Relaxed structures from a DFT study of these cases:
- C on O's site with added H near the interface of amorphous HfO2 on amorphous InGa3Zn2O8
- C on O's site near the interface of amorphous HfO2 on amorphous InGa3Zn2O8

They can include metastable forms and reference structures, such as a clean host or a free molecule. Learned potentials proposed many of the starting structures, and made any amorphous part.

A periodic cell (CGa30Hf40In10O159Zn20, charge +2), relaxed in r2SCAN:
260
Lattice="11 0 0 0 11 0 0 0 25.96" pbc="T T T"
O 8.227 1.317 0.01
Ga 0.858 4.853 0.205
O 0.616 1.31 0.386
Ga 1.854 9.346 0.485
O 0.671 7.972 0.64
O 4.275 0.006 0.684
O 4.516 5.76 0.795
Zn 4.765 1.907 0.984
O 10.192 5.845 0.965
O 3.474 8.466 0.951
In 9.756 2.404 1.107
O 7.72 9.844 1.317
Zn 7.197 0.771 1.607
In 9.842 9.913 1.614
O 1.769 5.555 1.715
O 7.274 5.971 1.699
Zn 7.026 7.98 1.724
O 1.039 10.345 1.891
Zn 5.705 4.616 2.011
Ga 1.428 1.315 2.091
O 6.229 2.666 2.113
Ga 4.494 9.766 2.088
O 3.195 2.021 2.236
Ga 0.387 6.926 2.241
O 0.627 3.076 2.317
O 9.462 0.764 2.533
Zn 2.652 3.889 2.526
Ga 8.933 5.511 2.516
In 3.42 6.794 2.501
O 9.628 7.989 2.456
O 8.959 3.652 2.647
O 5.249 8.08 2.892
O 5.806 0.047 2.962
O 1.678 7.918 3.155
O 4.225 4.884 3.347
O 3.35 10.14 3.521
Zn 7.525 2.752 3.599
O 10.626 5.791 3.595
Ga 1.524 9.714 3.632
Zn 4.056 0.971 3.764
Ga 0.166 4.067 3.814
O 1.249 0.851 4.002
O 8.187 6.1 4.229
Ga 6.913 10.637 4.367
In 9.373 7.856 4.52
O 7.386 8.878 4.519
O 10.811 9.603 4.532
In 10.184 0.738 4.582
O 1.973 4.004 4.578
Ga 5.801 7.882 4.648
O 8.11 1.009 4.893
O 3.145 6.738 4.868
O 10.468 2.921 5.088
O 6.623 3.511 5.075
Ga 3.537 4.982 5.122
O 3.777 1.687 5.502
Ga 7.256 5.147 5.471
O 5.82 6.303 5.55
In 1.79 2.131 5.635
O 6.027 0.117 5.888
Zn 5.109 2.883 6.196
O 4.783 8.522 6.208
O 2.178 9.626 6.245
Ga 3.02 7.781 6.278
O 9.793 7.901 6.518
O 10.859 0.456 6.639
Ga 7.501 1.077 6.747
Zn 10.945 9.457 6.653
O 4.06 4.459 6.815
Ga 10.339 3.457 6.87
Ga 4.83 10.284 6.958
C 2.844 10.348 7.07
O 7.849 5.209 7.238
O 10.44 5.215 7.285
Zn 5.762 7.005 7.35
O 1.043 2.925 7.366
O 6.32 2.251 7.556
O 9.041 2.332 7.58
Ga 9.073 6.635 7.656
O 1.996 7.394 7.707
O 8.341 10.73 7.764
O 7.403 7.645 8.181
Ga 9.928 0.605 8.27
Zn 0.858 5.858 8.326
O 5.771 10.391 8.515
In 7.62 3.599 8.682
O 0.241 9.836 8.688
Ga 4.135 4.633 8.794
O 4.499 6.651 8.791
Ga 7.405 9.416 8.836
Ga 2.045 10.377 8.885
Zn 5.46 1.453 9.143
Zn 1.722 2.657 9.058
O 3.732 2.818 9.113
O 10.155 6.899 9.253
O 5.94 4.627 9.538
Ga 2.805 7.383 9.464
O 3.378 9.199 9.499
O 2.34 5.452 9.6
O 1.889 0.795 9.967
Ga 10.637 8.686 10.049
O 9.87 1.032 10.082
O 7.118 2.039 10.095
O 8.858 9.344 10.143
In 6.245 6.633 10.183
O 8.795 4.162 10.432
O 6.338 8.818 10.44
O 1.302 7.85 10.591
O 4.784 0.656 10.729
Ga 9.486 5.865 10.713
Ga 4.768 9.844 10.663
O 1.088 3.138 10.785
Ga 8.248 0.913 11.022
Zn 0.457 0.456 11.19
In 3.313 1.989 11.199
O 8.065 6.861 11.167
Ga 1.804 4.789 11.457
Zn 7.196 3.455 11.573
O 3.525 4.019 11.645
O 10.916 5.306 11.694
Ga 7.856 8.809 11.686
O 4.984 6.68 11.833
O 0.033 9.601 11.847
In 10.229 3.123 12.027
O 7.592 10.676 12.211
O 4.396 9.32 12.361
O 8.319 2.085 12.504
Ga 4.694 5.056 12.523
Ga 1.097 8.034 12.491
O 2.058 6.317 12.805
O 2.784 0.94 12.907
O 10.954 1.289 12.862
O 6.203 4.135 12.975
Zn 5.612 8.045 13.177
O 1.275 3.74 13.33
O 10.529 7.405 13.386
O 7.513 8.231 13.374
Zn 10.332 10.382 13.479
Zn 3.399 10.213 13.636
O 9.679 4.172 13.817
Hf 0.195 5.521 13.875
Hf 7.378 0.797 14.094
Hf 1.562 1.963 14.1
O 2.056 8.605 14.059
O 4.249 5.236 14.357
Zn 8.871 7.461 14.517
O 5.704 2.02 14.707
Hf 3.134 6.918 14.705
O 8.875 10.652 14.734
Hf 5.681 4.008 15.05
O 4.875 7.936 14.961
O 0.475 10.742 15.053
O 8.453 2.12 15.338
O 6.077 10.604 15.252
O 1.62 5.664 15.355
O 3.039 2.461 15.489
O 3.243 10.586 15.521
O 7.283 5.046 15.595
O 10.031 5.94 15.614
O 0.423 2.139 15.774
Hf 9.085 4.077 15.811
Hf 9.92 0.827 16.097
Hf 4.576 0.967 16.11
O 7.92 7.85 16.153
Hf 1.526 9.443 16.157
Hf 6.141 8.85 16.401
O 2.672 7.661 16.597
O 10.961 8.089 16.703
O 5.367 3.957 17.034
O 10.929 4.093 17.043
Hf 0.649 6.186 17.069
Hf 1.816 2.973 17.153
O 5.453 7.194 17.549
O 10.099 10.367 17.5
O 5.946 1.218 17.596
O 8.411 4.263 17.735
Hf 9.111 8.478 17.729
Hf 6.825 5.632 17.789
O 3.48 1.847 17.881
O 9.51 1.819 17.88
O 4.91 9.734 17.883
O 7.467 9.688 17.868
O 2.125 10.064 17.906
O 2.159 4.812 18.005
Hf 3.664 8.084 18.418
O 1.034 1.782 18.592
O 8.218 6.837 18.689
Hf 5.266 2.84 18.786
Hf 10.034 3.633 18.893
O 10.733 5.744 18.904
O 1.638 7.501 18.98
Hf 10.058 0.407 19.247
Hf 6.384 10.925 19.172
Hf 2.666 0.478 19.308
O 6.054 4.775 19.414
O 10.119 8.414 19.532
O 3.821 6.454 19.662
O 6.898 2.103 19.806
Hf 1.771 5.609 19.903
O 4.624 0.923 19.986
O 3.256 9.412 20.09
O 8.328 10.797 20.086
O 0.766 10.781 20.18
O 0.717 3.892 20.331
O 8.857 4.516 20.297
O 4.164 3.428 20.414
Hf 9.451 6.489 20.437
O 9.838 2.068 20.466
Hf 0.954 8.759 20.484
O 6.111 9.705 20.87
O 2.372 1.562 21.145
Hf 4.738 5.311 21.137
Hf 7.615 3.232 21.286
O 0.391 6.775 21.265
O 8.045 7.66 21.332
Hf 0.569 2.264 21.492
O 2.651 5.571 21.732
Hf 8.055 9.615 21.751
Hf 4.366 9.025 21.855
O 10.225 9.486 21.869
Hf 4.221 1.986 21.962
O 6.631 4.885 21.977
O 5.266 7.151 22.022
O 2.281 8.417 22.13
O 6.23 2.13 22.544
O 4.277 10.948 22.532
O 9.118 5.705 22.553
O 8.709 2.745 22.948
O 4.229 3.944 22.878
Hf 7.2 6.661 22.942
Hf 1.626 6.744 23.038
O 0.516 3.436 23.122
O 0.419 0.923 23.224
O 7.048 8.735 23.408
O 8.632 10.717 23.467
Hf 10.632 10.145 23.662
Hf 9.702 4.293 23.826
O 0.288 8.193 23.874
O 3.187 1.716 24.025
O 4.215 8.905 24.028
Hf 7.115 2.203 24.413
O 3.075 6.307 24.414
O 0.299 5.762 24.512
O 5.764 5.929 24.49
Hf 3.952 10.86 24.549
Hf 1.288 2.148 24.655
Hf 4.129 4.442 24.741
O 6.116 0.295 24.754
O 8.369 6.818 24.771
O 1.949 10.338 24.935
O 8.04 3.972 25.024
Hf 7.472 9.849 25.066
Hf 10.204 7.343 25.323
Hf 4.578 7.42 25.344
O 5.433 2.998 25.403
O 10.679 3.485 25.538
O 2.334 3.793 25.536
O 9.626 9.433 25.469
Zn 7.248 5.536 25.779
O 6.211 8.395 25.94

A periodic cell (CGa30Hf40In10O159Zn20, charge +2), relaxed in r2SCAN:
260
Lattice="11 0 0 0 11 0 0 0 25.96" pbc="T T T"
O 6.295 8.393 0.018
Ga 0.878 4.861 0.23
O 0.539 1.34 0.259
Ga 1.833 9.32 0.445
O 4.295 0.001 0.648
O 4.517 5.768 0.776
O 0.566 8.032 0.785
Zn 4.77 1.919 0.888
In 9.627 2.498 0.946
O 3.462 8.461 0.932
O 10.283 5.846 0.98
O 7.707 9.931 1.333
Zn 7.255 0.826 1.685
O 1.848 5.584 1.714
O 7.194 5.869 1.714
In 9.804 9.846 1.718
Zn 7.114 7.973 1.764
O 1.044 10.402 1.762
Ga 1.389 1.367 1.932
O 3.159 2.068 2.078
O 6.214 2.658 2.091
Zn 5.646 4.625 2.051
Ga 4.481 9.779 2.072
O 0.621 3.142 2.22
Ga 0.503 6.828 2.281
O 9.107 7.797 2.339
O 9.294 0.916 2.364
Ga 8.915 5.683 2.515
In 3.459 6.818 2.517
O 9.039 3.77 2.617
Zn 2.618 3.884 2.595
O 5.212 8.107 2.925
O 5.796 0.045 2.966
O 1.672 7.954 3.205
O 4.176 4.929 3.399
Zn 7.536 2.97 3.5
Ga 1.471 9.784 3.517
O 3.308 10.23 3.454
Zn 4.133 1.062 3.554
O 10.634 5.83 3.61
Ga 0.022 4.028 3.746
O 1.129 0.889 3.823
O 10.439 9.695 3.879
In 10.067 0.826 4.319
O 8.174 6.132 4.275
In 9.207 7.976 4.478
Ga 6.782 10.681 4.458
O 1.868 3.986 4.584
Ga 5.654 7.959 4.717
O 7.247 8.927 4.661
O 8.108 0.894 4.99
O 10.309 2.881 5.03
O 6.683 3.583 5.033
O 3.14 6.777 4.977
O 3.961 2.03 5.135
Ga 3.414 4.976 5.168
In 1.989 1.995 5.529
Ga 7.221 5.226 5.506
O 5.821 6.424 5.663
O 1.628 9.577 5.838
O 5.926 0.173 5.999
C 1.294 10.862 6.145
Zn 5.249 2.92 6.175
Ga 2.831 8.018 6.21
O 4.593 8.698 6.275
O 9.759 7.718 6.445
O 0.053 10.976 6.391
Ga 7.546 0.941 6.825
Ga 10.383 3.317 6.831
O 4.074 4.434 6.816
O 1.06 2.706 7.235
O 7.88 5.082 7.245
Zn 0.136 8.741 7.191
Ga 4.748 10.402 7.173
O 10.454 5.053 7.368
Zn 5.647 7.158 7.412
O 9.207 2.091 7.649
O 6.435 2.243 7.568
Ga 9.045 6.499 7.644
O 1.847 7.578 7.713
O 8.445 10.578 7.745
O 7.398 7.547 8.224
Zn 0.808 5.788 8.408
Ga 9.924 0.395 8.493
O 5.973 10.351 8.571
In 7.696 3.527 8.72
Ga 4.179 4.637 8.749
O 0.071 9.887 8.724
O 4.452 6.638 8.823
Zn 1.727 2.631 8.941
Ga 7.489 9.31 8.871
Ga 3.124 10.735 8.96
Zn 5.499 1.487 9.143
O 3.762 2.828 9.108
O 10.139 6.862 9.217
O 5.978 4.609 9.507
Ga 2.758 7.411 9.464
O 2.316 5.473 9.567
O 1.837 0.756 9.742
O 3.473 9.083 9.815
Ga 10.67 8.724 10.125
O 9.849 1.016 10.236
O 7.063 2 10.193
In 6.258 6.576 10.213
O 8.879 9.294 10.233
O 4.409 0.468 10.368
O 8.832 4.099 10.453
O 6.41 8.723 10.505
O 1.235 7.772 10.601
O 1.194 3.103 10.728
Ga 9.517 5.83 10.707
Ga 4.907 9.729 10.86
Zn 0.58 0.376 11.125
Ga 8.223 0.883 11.123
In 3.213 2.049 11.155
O 8.089 6.778 11.214
Ga 1.839 4.801 11.418
Zn 7.256 3.468 11.645
O 3.572 4.066 11.598
O 10.952 5.234 11.665
Ga 7.898 8.737 11.755
O 5.029 6.728 11.91
O 0.097 9.595 11.888
In 10.284 3.061 12.016
O 7.544 10.633 12.265
Ga 1.122 8.002 12.505
O 8.326 2.063 12.575
Ga 4.694 5.085 12.554
O 4.781 9.542 12.623
O 0.041 1.252 12.798
O 2.098 6.288 12.795
O 2.849 0.934 12.861
O 6.198 4.145 12.987
O 1.323 3.681 13.304
Zn 5.731 7.991 13.316
O 10.582 7.348 13.373
O 7.63 8.179 13.449
Zn 10.379 10.419 13.483
Zn 3.429 10.218 13.683
O 9.722 4.133 13.805
Hf 0.245 5.469 13.861
O 2.131 8.612 14.018
Hf 7.379 0.761 14.148
Hf 1.601 1.908 14.112
O 4.262 5.23 14.388
Zn 8.944 7.391 14.602
O 5.716 2.008 14.729
Hf 3.161 6.921 14.733
O 8.933 10.658 14.747
O 4.904 7.908 15.04
O 0.554 10.802 15.043
Hf 5.706 4.001 15.065
O 6.109 10.595 15.326
O 8.452 2.111 15.369
O 1.645 5.655 15.355
O 3.052 2.445 15.495
O 7.313 5.041 15.574
O 10.057 5.928 15.59
O 3.259 10.587 15.561
O 0.411 2.201 15.742
Hf 9.108 4.063 15.803
Hf 9.953 0.853 16.11
Hf 4.595 0.968 16.148
O 7.931 7.844 16.208
Hf 1.53 9.465 16.198
Hf 6.166 8.853 16.48
O 2.667 7.678 16.605
O 10.963 8.094 16.689
O 5.391 3.97 17.045
O 10.948 4.118 17.049
Hf 1.828 3.001 17.149
Hf 0.669 6.197 17.073
O 10.162 10.383 17.496
O 5.953 1.22 17.626
O 5.462 7.197 17.599
O 8.43 4.279 17.715
Hf 6.852 5.644 17.807
Hf 9.134 8.501 17.758
O 9.518 1.833 17.882
O 3.493 1.876 17.893
O 4.93 9.737 17.941
O 7.5 9.717 17.915
O 2.135 10.086 17.924
O 2.178 4.841 18.003
Hf 3.669 8.097 18.445
O 1.041 1.793 18.559
O 8.237 6.856 18.701
Hf 5.277 2.857 18.801
Hf 10.046 3.656 18.891
O 10.745 5.78 18.897
O 1.649 7.528 18.99
Hf 6.409 10.959 19.234
Hf 10.07 0.423 19.255
Hf 2.669 0.515 19.328
O 6.087 4.782 19.432
O 10.138 8.459 19.552
O 3.83 6.476 19.687
O 6.917 2.106 19.795
Hf 1.781 5.638 19.917
O 4.626 0.948 20.002
O 3.253 9.429 20.103
O 8.361 10.819 20.129
O 0.774 10.808 20.189
O 0.722 3.919 20.301
O 8.852 4.539 20.259
O 4.178 3.461 20.42
Hf 9.467 6.515 20.441
O 9.839 2.096 20.462
Hf 0.974 8.788 20.517
O 6.141 9.762 20.956
O 2.357 1.63 21.123
Hf 4.744 5.336 21.168
Hf 7.614 3.275 21.268
O 0.416 6.806 21.268
O 8.049 7.701 21.312
Hf 0.548 2.317 21.502
O 2.656 5.592 21.747
Hf 8.108 9.64 21.808
Hf 4.368 9.045 21.864
O 10.27 9.493 21.93
Hf 4.207 2.018 21.974
O 6.638 4.907 21.994
O 5.304 7.184 22.033
O 2.288 8.445 22.162
O 9.151 5.738 22.449
O 6.22 2.14 22.486
O 4.198 10.968 22.505
O 4.236 3.981 22.885
Hf 7.249 6.679 22.928
O 8.662 2.869 22.966
O 0.452 3.519 23.098
Hf 1.633 6.766 23.066
O 0.43 0.964 23.199
O 7.251 8.691 23.521
O 8.67 10.784 23.492
Hf 10.672 10.179 23.724
Hf 9.64 4.425 23.887
O 3.171 1.746 24.018
O 0.31 8.213 23.951
O 4.303 8.93 24.024
Hf 7.098 2.189 24.369
O 3.12 6.368 24.405
O 0.337 5.809 24.534
O 5.811 5.947 24.491
Hf 3.923 10.877 24.522
Hf 1.259 2.241 24.6
O 6.058 0.315 24.651
O 8.515 6.453 24.726
Hf 4.134 4.494 24.751
O 1.928 10.282 24.878
Hf 7.492 9.974 25.139
O 8.112 3.827 25.215
O 5.444 3.03 25.361
Hf 10.195 7.353 25.375
Hf 4.654 7.451 25.355
O 10.701 3.544 25.495
O 2.342 3.842 25.508
O 9.601 9.409 25.5
Zn 7.205 5.418 25.812
O 8.164 1.202 25.859

A periodic cell (CGa30Hf40In10O159Zn20, charge +3, net moment 1 μB), relaxed in r2SCAN:
260
Lattice="11 0 0 0 11 0 0 0 25.96" pbc="T T T"
O 6.322 8.385 0.016
O 0.564 1.322 0.245
Ga 0.906 4.845 0.255
Ga 1.861 9.312 0.455
O 4.317 10.995 0.64
O 4.53 5.742 0.747
O 0.621 7.998 0.778
Zn 4.792 1.912 0.909
In 9.631 2.508 0.945
O 3.491 8.453 0.926
O 10.311 5.831 0.976
O 7.733 9.917 1.34
Zn 7.279 0.82 1.698
O 1.873 5.58 1.73
O 7.211 5.874 1.717
In 9.826 9.847 1.73
Zn 7.136 7.97 1.774
O 1.056 10.39 1.761
Ga 1.401 1.365 1.926
O 3.174 2.062 2.078
O 6.245 2.662 2.087
Zn 5.67 4.623 2.064
Ga 4.506 9.78 2.071
O 0.633 3.144 2.201
Ga 0.518 6.824 2.294
O 9.143 7.785 2.337
O 9.309 0.922 2.359
Ga 8.927 5.682 2.534
In 3.47 6.825 2.529
O 9.052 3.77 2.625
Zn 2.644 3.877 2.603
O 5.229 8.106 2.916
O 5.811 0.05 2.959
O 1.68 7.962 3.209
O 4.197 4.938 3.393
O 3.325 10.228 3.443
Zn 7.555 2.961 3.521
Ga 1.485 9.791 3.527
Zn 4.134 1.054 3.569
O 10.645 5.824 3.611
Ga 0.034 4.023 3.736
O 1.141 0.893 3.813
O 10.441 9.703 3.878
In 10.078 0.832 4.317
O 8.182 6.137 4.285
In 9.211 7.984 4.479
Ga 6.793 10.695 4.457
O 1.882 3.992 4.571
O 7.256 8.941 4.65
Ga 5.661 7.975 4.715
O 8.115 0.92 4.981
O 10.322 2.881 5.026
O 6.684 3.593 5.037
O 3.152 6.786 4.963
O 3.963 2.035 5.139
Ga 3.426 4.986 5.161
In 1.99 2.013 5.535
Ga 7.218 5.236 5.516
O 5.825 6.443 5.661
O 1.64 9.599 5.792
O 5.933 0.196 5.989
C 1.298 10.878 6.128
Zn 5.249 2.928 6.182
Ga 2.82 8.036 6.185
O 4.584 8.719 6.258
O 0.059 10.976 6.38
O 9.741 7.751 6.452
Ga 7.554 0.971 6.819
Ga 10.371 3.339 6.824
O 4.081 4.452 6.805
Ga 4.734 10.427 7.146
O 1.049 2.731 7.23
Zn 0.116 8.786 7.185
O 7.857 5.101 7.264
O 10.431 5.08 7.339
Zn 5.618 7.18 7.404
O 6.438 2.258 7.577
Ga 9.022 6.522 7.64
O 9.208 2.118 7.665
O 1.821 7.613 7.684
O 8.441 10.617 7.761
O 7.372 7.574 8.225
Zn 0.776 5.825 8.377
Ga 9.918 0.439 8.52
O 5.96 10.373 8.546
Ga 4.171 4.659 8.735
O 0.051 9.925 8.726
In 7.671 3.55 8.753
O 4.424 6.657 8.814
Zn 1.691 2.664 8.942
Ga 7.47 9.338 8.864
Ga 3.109 10.769 8.94
Zn 5.549 1.431 9.136
O 3.734 2.856 9.077
O 10.104 6.884 9.214
Ga 2.72 7.444 9.436
O 5.955 4.631 9.505
O 2.27 5.519 9.542
O 1.833 0.79 9.748
O 3.449 9.109 9.778
Ga 10.633 8.761 10.117
O 7.06 2.016 10.215
In 6.256 6.599 10.179
O 8.841 9.346 10.243
O 9.864 1.049 10.276
O 4.402 0.476 10.352
O 8.786 4.121 10.504
O 6.371 8.744 10.498
O 1.203 7.823 10.589
O 1.171 3.145 10.731
Ga 9.488 5.852 10.71
Ga 4.863 9.736 10.86
Ga 8.211 0.878 11.111
In 3.251 2.116 11.092
Zn 0.612 0.408 11.16
O 8.073 6.82 11.219
Ga 1.818 4.873 11.379
O 3.541 4.138 11.552
Zn 7.284 3.474 11.742
O 10.936 5.274 11.652
Ga 7.848 8.762 11.754
O 5.107 6.673 11.923
O 0.057 9.636 11.879
In 10.327 3.033 12.023
O 7.442 10.664 12.242
Ga 4.74 5.035 12.541
Ga 1.084 8.057 12.495
O 8.382 2.027 12.585
O 4.653 9.464 12.606
O 2.983 1.077 12.849
O 2.051 6.357 12.77
O 0.166 1.265 12.888
O 6.048 3.881 13.068
O 1.3 3.75 13.314
Zn 5.698 7.97 13.302
O 10.547 7.397 13.378
O 7.59 8.227 13.461
Zn 10.313 10.468 13.457
Zn 3.379 10.287 13.648
O 9.642 4.165 13.738
Hf 0.176 5.493 13.818
O 2.092 8.661 14.027
Hf 7.352 0.804 14.114
Hf 1.792 2.043 14.127
O 4.175 5.251 14.319
Zn 8.968 7.518 14.591
Hf 3.098 6.926 14.671
O 8.83 10.679 14.733
O 5.695 1.885 14.893
O 4.872 7.861 15.034
O 0.273 10.533 15.122
Hf 5.329 3.84 15.17
O 8.491 2.126 15.348
O 1.582 5.692 15.299
O 6.101 10.489 15.265
O 2.987 10.861 15.445
O 3.187 2.802 15.496
O 7.042 4.943 15.579
O 9.976 5.915 15.561
Hf 8.874 4.128 15.684
O 0.647 1.944 15.799
Hf 9.938 0.832 16.094
O 7.944 7.804 16.227
Hf 1.481 9.423 16.163
Hf 4.672 0.676 16.273
Hf 6.16 8.779 16.399
O 2.615 7.666 16.572
O 10.908 8.057 16.768
O 10.928 4.032 16.959
Hf 0.568 6.129 16.994
Hf 1.859 2.962 17.168
O 5.294 3.999 17.169
O 4.71 9.831 17.492
O 9.988 10.382 17.547
O 6.024 1.186 17.705
O 8.395 4.309 17.663
O 5.402 7.246 17.669
Hf 6.785 5.624 17.805
Hf 9.066 8.487 17.826
O 3.498 1.785 17.883
O 9.538 1.836 17.88
O 2.114 10.015 17.934
O 2.138 4.837 17.971
O 7.34 9.622 18.013
Hf 3.609 8.226 18.346
O 1.047 1.746 18.627
O 8.189 6.82 18.727
Hf 5.281 2.814 18.841
Hf 10.016 3.646 18.819
O 10.746 5.758 18.869
O 1.729 7.53 19.097
Hf 10.163 0.462 19.246
Hf 6.553 0.031 19.35
Hf 2.699 0.474 19.354
O 6.06 4.798 19.471
O 3.908 6.455 19.627
O 10.127 8.392 19.588
O 6.978 2.118 19.834
Hf 1.738 5.582 19.865
O 4.681 0.945 20.019
O 3.451 9.451 20.049
O 8.828 4.514 20.202
O 0.82 10.754 20.212
O 8.463 10.817 20.163
O 0.708 3.906 20.286
O 4.172 3.438 20.431
Hf 9.454 6.462 20.441
O 9.834 2.108 20.485
Hf 0.918 8.749 20.563
O 6.228 9.791 21.011
O 2.382 1.609 21.127
Hf 4.828 5.278 21.205
Hf 7.715 3.236 21.325
O 0.415 6.734 21.296
O 8.095 7.675 21.343
Hf 0.569 2.309 21.506
O 2.772 5.711 21.615
Hf 8.184 9.614 21.849
Hf 4.44 9.038 21.858
Hf 4.229 2.002 22.001
O 6.685 4.855 22.035
O 5.36 7.164 22.003
O 10.328 9.449 21.974
O 2.323 8.447 22.116
O 9.154 5.655 22.427
O 6.248 2.137 22.499
O 4.227 10.955 22.504
O 4.232 3.996 22.883
Hf 7.29 6.653 22.946
O 8.715 2.823 23.032
O 0.503 3.523 23.088
Hf 1.662 6.781 23.063
O 0.46 0.96 23.197
O 7.313 8.665 23.543
O 8.733 10.762 23.512
Hf 10.739 10.173 23.766
Hf 9.672 4.421 23.923
O 3.206 1.733 24.014
O 0.387 8.199 23.969
O 4.335 8.911 24.012
Hf 7.116 2.17 24.396
O 3.159 6.355 24.365
O 0.375 5.795 24.527
O 5.853 5.942 24.49
Hf 3.951 10.857 24.525
O 6.087 0.291 24.641
Hf 1.292 2.236 24.602
O 8.575 6.4 24.714
Hf 4.159 4.489 24.779
O 1.948 10.268 24.876
Hf 7.532 9.967 25.155
O 8.151 3.799 25.268
O 5.463 3.015 25.361
Hf 10.242 7.334 25.387
Hf 4.686 7.443 25.36
O 10.744 3.528 25.497
O 2.373 3.836 25.517
O 9.651 9.388 25.513
Zn 7.237 5.403 25.823
O 8.184 1.168 25.862
